zinc-blende GaAs (space group F-43m), vacancy–H complex (V_Ga–H_i), trigonal C_3v center, charge q = -2 by RPBE at r²SCAN's lattice -> d(H–As) at the defect (64-atom host supercell, 1 k-point) 1.528 angstrom
In on Al's site near the interface of amorphous Al2O3 on amorphous InGaZn4O7, 1.7 Å into the amorphous Al2O3 from interface 2, at a site bonded to 5 O by TASK (remark: one site in one model; shallow levels aren't counted) -> thermodynamically stable charge state for all Fermi levels in the gap of amorphous InGaZn4O7 0.00 e
a-InGaZnO (In:Ga:Zn = 3:1:1), O atom (bonded to 3 In and 1 Ga; 2.74 Å from the defect) at interstitial H (charge -1; as a hydroxyl; nearest metals In at 2.4 Å, In at 2.7 Å, In at 2.7 Å, In at 3.0 Å and Ga at 3.2 Å) by HSE06 on r²SCAN geometries (remark: such values missed their lab check; a learned potential made the glass; the structure isn't a minimum in HSE06; it may ionize in a larger cell; metals trap two of the electrons, and in HSE06 such forms are almost never as stable as charge +1) -> nuclear quadrupole coupling constant C_Q of ¹⁷O -2.17 MHz
non-crystalline SiO2 with 4.1 surface OH per nm², reaction O-H* + O-TiI3* → (O)2TiI2* + HI (later ligand exchange; following O-H* + TiI4 → O-TiI3* + HI; the grafted Ti is bonded to one O and one OH of the surface), 1.45 nm² surface cell by r²SCAN+rVV10 (remark: not checked against measurements; one patch of a glass that a learned potential made) -> reaction energy to the separated products 0.44 eV, pre-desorption reaction energy (to adsorbed products) 0.17 eV, energy required to desorb the gaseous product 0.27 eV
diffusive transport of carbon along the Σ5[001](210) symmetric tilt GB in molybdenum (bcc) by RPBE (remark: the same calculation in r2SCAN missed its lab check) -> substitutional carbon energy relative to the most stable carbon state there 0.20 eV, E(C_i) − E(most stable C state there) 0.00 eV
H_i in the interfacial region of Si3N4 on Si(111), host a-Si3N4, depth from interface 1: 0.6 Å, bonded neighbors: 1 N at q = +1, 1 Si at q = -1 by HSE06 (remark: one site in one model; its rebonding leaves an atom further out short of a bond; this method missed its lab check) -> Fermi contact coupling of 29Si at the atom carrying the most spin, charge state 0 -204.9 MHz
Zn/Mo co-substituted Pca2₁ ZrO2 (Zn on 3.12% of cation sites, Mo on 3.12% of cation sites), all stresses relaxed to zero, one SQS model Zr30ZnMoO64, homogeneous (not domain-wall) switching with polar and spacer layers swapped by PBEsol (remark: the same calculation in r2SCAN+rVV10 missed its lab check; another path to the same state is lower; real films switch at far lower fields) -> ideal coercive field from the steepest point of the switching energy profile, forward 11.9 MV/cm, intrinsic Ec from the steepest slope of the path (backward) 12.2 MV/cm
GaInO4Zn (space group P2/m, no. 10), substitutional Tc impurity at the Ga site, Ga and Zn ordered in rows, charge +1, spin 3/2, about Cs symmetry, nucleus: In with 6 O at 2.15 to 2.32 Å, 3.72 Å from the atom with the most spin by HSE06 (remark: the isotropic part lacks core polarization) -> smallest-magnitude principal value of the ¹¹⁵In hyperfine tensor 10.4 MHz, principal ¹¹⁵In hyperfine coupling constant of intermediate magnitude 10.5 MHz, largest-magnitude principal value of the ¹¹⁵In hyperfine tensor 14.0 MHz
antipolar orthorhombic (Pbca) Hf0.5Zr0.5O2 with Ba on 3.12% of the cation sites and compensating vacancies on 1.56% of the O sites, clamped to the polar phase's (111) plane at -1% biaxial strain, in its own lowest orientation, one quasi-random Zr16Hf15BaO63 cell by r²SCAN+rVV10 (remark: not checked against measurements) -> short lattice constant of the pseudocubic cell 5.009 angstrom, intermediate edge length of the pseudocubic cell 5.084 angstrom, longest pseudocubic lattice parameter 5.246 angstrom
Ni3Sn4 (space group C2/m), Ni3Sn4 prototype, axes b < c < a, β = 105°, pulled along [100] with the remaining stresses relaxed to zero by r2SCAN -> tensile Cauchy stress σ at a strain of 13.1% 12.4 GPa, tensile Cauchy stress σ at a strain of 13.8% 12.4 GPa, tensile Cauchy stress σ at a strain of 14.1% 11.9 GPa, tensile Cauchy stress σ at a strain of 14.4% 8.99 GPa, tensile Cauchy stress σ at a strain of 15% 8.56 GPa
monoclinic HfO2, Al–Ta complex (Al_Hf–Ta_Hf), charge -1, spin 1/2, about C1 symmetry, nucleus: O with 1 Ta at 2.03 Å and 2 Hf at 2.08 to 2.09 Å, 2.03 Å from the atom with the most spin by r²SCAN on HSE06 geometries (remark: in a test radical the isotropic part was over 25% off the all-electron value) -> isotropic ¹⁷O hyperfine constant A_iso -0.52 MHz, ¹⁷O dipolar hyperfine coupling T (A∥ = a_iso + 2T) -4.41 MHz
Nb (space group Im-3m), F bound to a monovacancy, nearest neighbors of F: 5 Nb by RPBE on rescaled r²SCAN geometries (remark: not checked against measurements) -> ZPE-uncorrected E_bind(F_i–vacancy) with attraction taken as positive 1.73 eV, F–vacancy binding energy (relative to interstitial F, positive for attraction, with r2SCAN ZPE correction) 1.74 eV
non-crystalline Ga-Zn oxide of metal composition Ga:Zn = 1:2, Ga atom (with a share of the trapped electrons; neighbours O at 1.98, 1.98 and 2.12 Å; nearest metal Ga at 3.11 Å; 2.49 Å from the defect) at interstitial H (charge -1; as a hydroxyl; nearest metals Zn at 2.5 Å, Ga at 2.5 Å, Zn at 2.6 Å, Ga at 2.7 Å and Zn at 2.8 Å) by r²SCAN ΔSCF (remark: not checked against measurements; a learned potential made the glass; it may ionize in a larger cell; metals trap two of the electrons, and in HSE06 such forms are almost never as stable as charge +1; without the cell's charged background, about 0.2 eV higher per unit of positive charge) -> gallium 2p core-level binding energy minus its mean value in the film without defects -1.11 eV
dissociation of adsorbed AlI3 into adsorbed AlI2 and I on Al/Rh-terminated RhAl(110) with 11.9 preadsorbed F atoms per nm², surface cell area 1.01 nm² by harmonic transition-state theory on rev-vdW-DF2 (remark: this method missed its lab check on clean surfaces' barriers; the layer has a lower arrangement that the search missed; the saddle has no imaginary mode on a rigid slab; the surface itself rearranges; counts from the reactant's rearranged layer; may include a further rebuilding of the surface; any barrier to entering the layer is left out; may be too fast, as any rise to the separated fragments isn't counted) -> log10 of the reactive sticking probability at 300 °C, assuming no blocking by the layer 0.0
reaction SiH(CH3)3* → SiH(CH3)2* + CH3* on Ru(0001) precovered with 3.1 Me-amd per nm², 1.59 nm² cell, Me-amd: N,N'-dimethylacetamidinate by harmonic transition-state theory on r²SCAN+rVV10//rev-vdW-DF2 (remark: the same calculation in rev-vdW-DF2 missed its lab check on clean surfaces' barriers; the barrier may be too high, as the path starts above the reactants' lowest state; the barrier may be too low, as DFT didn't follow the whole path; may be too fast, as any rise to the separated fragments isn't counted) -> 200 °C forward rate constant, log10(k/s⁻¹) -12.4, 300 °C forward rate constant, log10(k/s⁻¹) -8.1, 400 °C forward rate constant, log10(k/s⁻¹) -5.0, log10 of the reactive sticking probability at 300 °C, assuming no blocking by the layer -20.5
CoSi2(111) (bare, Si-Co-Si termination), Cl atom (bonded to Si and Co of the surface; one of 2 alike) of intact adsorbed SnCl4, surface coverage 0.91 nm⁻² by r²SCAN ΔSCF on r²SCAN+rVV10 geometries (remark: not checked against measurements; partly dissociated, with a bond stretched by over 18%; at best metastable, as a reacted form is lower) -> ΔBE(Cl 2p3/2) vs. Cl bonded to Sn in SnCl4(g) (adsorbate-free surface work function Φ added) -2.14 eV, Cl 2p3/2 BE shift, initial-state part (adsorbate-free surface WF added, reference: Cl bonded to Sn in gas-phase SnCl4) 0.73 eV, electronic relaxation part of the work-function-corrected chlorine 2p3/2 XPS shift vs. Cl attached to Sn in SnCl4 vapour (Φ of the adsorbate-free surface added) -2.87 eV